Calculated properties

Q: What does DFT (PBEsol) give for ordered Cu2MgSi0.5Ge0.5Se1.5S2.5 (space group #8)?
A: The hole mass (harmonic mean over directions) is 0.410 m_e and the energy of mixing from Cu4Mg2SiGeS8 and Cu4Mg2SiGeSe8 in the Amm2 structure is 4.431 meV/atom.

Q: What does rev-vdW-DF2 give for an isolated sheet of kermesite (antimony oxysulfide) (space group #2) (2 layers thick)?
A: The hole mass (harmonic mean over directions) is 1.877 m_e.

Task: estimate the r2SCAN meta-GGA result for Ga3SiCPN2 (space group #6).
Answer: hole mass (harmonic mean over directions) 0.392 m_e, shear modulus (Hill average) 100.1 GPa, Young's modulus (Hill average) 247.9 GPa, energy of mixing from Ga3SiCN3 and Ga3SiCP3 in the Pm structure 153.0 meV/atom, Poisson's ratio (Hill average) 0.238 and Vickers hardness (empirical estimate) 15.12 GPa

Task: estimate the rev-vdW-DF2 result for β-gallium(II) sulfide.
Answer: hole mass (harmonic mean over directions) 0.378 m_e

Task: estimate the r2SCAN meta-GGA result for ZrHgS2 (space group R-3m).
Answer: hole mass (harmonic mean over directions) 0.942 m_e

Task: estimate the r2SCAN meta-GGA result for ordered K0.25Li1.75O (space group #215).
Answer: hole mass (harmonic mean over directions) 3.157 m_e

Task: estimate the HSE06 hybrid DFT result for Sr6TiMnSn2O14 (space group Amm2).
Answer: hole mass (harmonic mean over directions) 1.438 m_e and largest spin moment on one atom 2.746 μB

Task: estimate the r2SCAN meta-GGA result for ordered Pb2CdS1.5Se1.5 (space group #12).
Answer: hole mass (harmonic mean over directions) 0.265 m_e

Task: estimate the MS0 result for Ge2Bi2Se5 (space group #164).
Answer: hole mass (harmonic mean over directions) 0.219 m_e

Task: estimate the r2SCAN meta-GGA result for K4Zn2PbSn (space group #38).
Answer: hole mass (harmonic mean over directions) 0.768 m_e

Q: What does DFT-LDA give for ordered Ba0.5Ca0.5Al2Se2Te2 (space group #21)?
A: The hole mass (harmonic mean over directions) is 0.570 m_e.

Task: estimate the r2SCAN meta-GGA result for CdMgZn4Te6 (space group #8).
Answer: hole mass (harmonic mean over directions) 0.336 m_e and energy of mixing from CdZn5Te6 and CdMg5Te6 in the Cm structure 10.22 meV/atom

Task: estimate the r2SCAN meta-GGA result for ordered GaP0.2As0.6Sb0.2 (space group #8).
Answer: hole mass (harmonic mean over directions) 0.127 m_e

Q: What does r²SCAN+D3(BJ) give for InAlO3 (space group #36)?
A: The hole mass (harmonic mean over directions) is 1.742 m_e and the median energy of the optical transitions is 10.44 eV.

Q: What does OFR2 give for Pb4Sn2Te5Se (space group C2/m) (remark: doubtful)?
A: The hole mass (harmonic mean over directions) is 0.114 m_e.

Q: What does r2SCAN meta-GGA give for MnAlSi (space group #62)?
A: The hole mass (harmonic mean over directions) is 0.914 m_e.

Q: What does DFT-LDA give for Bi2TeSeS (space group #12)?
A: The hole mass (harmonic mean over directions) is 0.219 m_e.

Task: estimate the r2SCAN meta-GGA result for Ca2PdH4 (space group #139).
Answer: hole mass (harmonic mean over directions) 0.791 m_e

Task: estimate the SCAN result for Ca2Sb2O2Se3 (space group #12).
Answer: hole mass (harmonic mean over directions) 0.224 m_e

Q: What does r2SCAN meta-GGA give for SrS6 (space group #15)?
A: The hole mass (harmonic mean over directions) is 1.091 m_e.

Task: estimate the r2SCAN meta-GGA result for an isolated sheet of Mo3S2Se4 (space group #8) (1 layer thick).
Answer: hole mass (harmonic mean over directions) 0.604 m_e

Q: What does mBJ give for TlInB2O6 (space group R-3)?
A: The hole mass (harmonic mean over directions) is 1.706 m_e.

Q: What does SCAN give for LiScAuAl (space group #216)?
A: The hole mass (harmonic mean over directions) is 0.400 m_e.

Q: What does HSE06 hybrid DFT give for H2Al2TeSeO10 (space group #5) (remark: doubtful)?
A: The hole mass (harmonic mean over directions) is 3.250 m_e.

Task: estimate the DFT (PBEsol) result for RbPtO6I (space group #149) (remark: doubtful).
Answer: hole mass (harmonic mean over directions) 6.321 m_e

Q: What does HSE12 give for an isolated sheet of Mg2VI6 (space group #12) (2 layers thick)?
A: The hole mass (harmonic mean over directions) is 1.058 m_e and the largest spin moment on one atom is 2.825 μB.

Q: What does DFT (PBEsol) give for K2NaAu3C6 (space group #12)?
A: The hole mass (harmonic mean over directions) is 0.742 m_e, the shear modulus (Hill average) is 20.14 GPa, the Young's modulus (Hill average) is 51.91 GPa, the highest zone-centre vibration of the computed cell is 1994 cm⁻¹, the energy of mixing from NaAuC2 and KAuC2 in the P4/mmm structure is 11.84 meV/atom and the Poisson's ratio (Hill average) is 0.289.

Task: estimate the DFT (PBEsol) result for HgP2 (space group #8) (remark: doubtful: it relaxed to a cell whose proportions differ from the given one's by over 8%).
Answer: hole mass (harmonic mean over directions) 0.343 m_e, shear modulus (Hill average) 15.18 GPa, Young's modulus (Hill average) 39.40 GPa, elastic constant C11 115.1 GPa and elastic constant C12 23.36 GPa

Q: What does r²SCAN+rVV10+SOC give for LaTlI (space group #164)?
A: The hole mass (harmonic mean over directions) is 0.319 m_e.

Task: estimate the r2SCAN meta-GGA result for In4Te3S (space group Fmm2) (remark: doubtful: the gap is so narrow that the bands may be inverted).
Answer: hole mass (harmonic mean over directions) 0.295 m_e

Q: What does DFT (PBEsol) give for cubic perovskite rubidium lead bromide?
A: The hole mass (harmonic mean over directions) is 0.132 m_e.

Q: What does optB88-vdW give for YAlN2 (space group Pna21)?
A: The hole mass (harmonic mean over directions) is 1.043 m_e.